Computed values

| compound | symmetry | system | method | result |
|---|---|---|---|---|
| K₃RbCl₈F₄ | I4/mmm | - | DFT-r2SCAN | formation enthalpy -1.5 eV/atom |
| Cs₂MgCl₄(1 0 0) | I4/mmm | t_film = 10.1 Å | rev-vdW-DF2 | theoretical lowest direct bandgap 4.252 eV |
| Mn2V2O7 | P-1 | neutral V-on-Mn antisite, 66-atom cell | DFT-PBEsol | total spin moment per cell 58 μ_B; highest spin magnetic moment among all atomic sites 3.926 μ_B |
| K₂NaI₃ | Immm | - | PET-OMat-S (machine-learned potential) | lowest zone-centre optic mode frequency (negative when imaginary) 11.39 1/cm |